Calculated properties

| Formula | Case | Functional | Remark | Energy measured from the monoclinic (P21/c) bulk and a reservoir of free H2O at 0 K [meV per cation] | Energy of the parent bulk crystal relative to the bulk monoclinic (P21/c) phase [meV per cation] |
|---|---|---|---|---|---|
| isolated slab with 6 metal-atom layers built from bulk non-polar Pbcn HfO2 in the (100) orientation | H2O adsorbed on both surfaces at 1 per 30 Å² each, indexed to lattice parameters 4.9, 5.7 and 5.2 Å | r2SCAN+rVV10 | not checked against measurements | 463.7 | 120.4 |